Calculated properties

* CaMgGe2 [I4/mmm, #139]: r2SCAN formation energy -0.28 eV per atom
* BiRuO4 [C2, #5]: r2SCAN+rVV10 formation energy -1.20 eV per atom
* YPtCrO5 [Pbam, #55]: r2SCAN+U formation energy -2.26 eV per atom
* CrNbWO6 [P4_2nm, #102]: r2SCAN+U formation energy -2.47 eV per atom
* ThPt3B2 [Cmmm, #65], nonmagnetic calculation: r2SCAN formation energy -0.52 eV per atom
* Nb7B2 [P4/m]: r2SCAN formation energy -0.34 eV per atom
* Mg5SiP2 [P6_3/mmc, #194]: r2SCAN+rVV10 formation energy -0.35 eV per atom
* Li2Zn3P2H2 [P-3m1, #164]: r2SCAN formation energy -0.40 eV per atom
* VNiSb [F-43m, #216]: r2SCAN formation energy -0.22 eV per atom
* Cr2WSe5 [C2/m, #12]: r2SCAN+rVV10 formation energy -0.66 eV per atom
* MnNiAs [F-43m, #216]: r2SCAN formation energy -0.41 eV per atom
* FeRu2B [P6_3/mmc, #194]: r2SCAN formation energy -0.07 eV per atom
* In2N [P-3m1, #164]: r2SCAN formation energy 0.34 eV per atom
* SbBSeS3 [Pbca]: r2SCAN+rVV10 formation energy -0.32 eV per atom
* TiPt5Ge [P4/mmm]: r2SCAN formation energy -0.76 eV per atom
* In3Ge2 [Pm-3m, #221]: r2SCAN formation energy 0.27 eV per atom
* Al4Si2C5 [R-3m, #166]: r2SCAN+rVV10 formation energy -0.04 eV per atom
* Ca3MoO5 [P2_1/c, #14]: r2SCAN formation energy -2.81 eV per atom
* Y2AgCuO4 [P2/c, #13]: r2SCAN formation energy -2.50 eV per atom
* Th4AgAs3 [Pm-3m, #221]: r2SCAN+rVV10 formation energy -1.14 eV per atom
* gamma-InSe [R3m, #160]: r2SCAN+rVV10 formation energy -0.65 eV per atom; vs lab value: formation enthalpy = -118 kJ/mol, or -0.6115 eV/atom (rhombohedral, 298 K)
* Cu2TaIr3S8 [I-42m, #121]: HSE06 formation energy -0.73 eV per atom
* Ga6Ge [R-3m, #166], nonmagnetic calculation: r2SCAN formation energy 0.05 eV per atom
* In2V2Te5 [P3m1, #156]: r2SCAN+rVV10 formation energy -0.43 eV per atom